[r2SCAN] tetragonal Al4Rh4Ba (space group P4/mmm): net magnetic moment μ = 0.00 μB/atom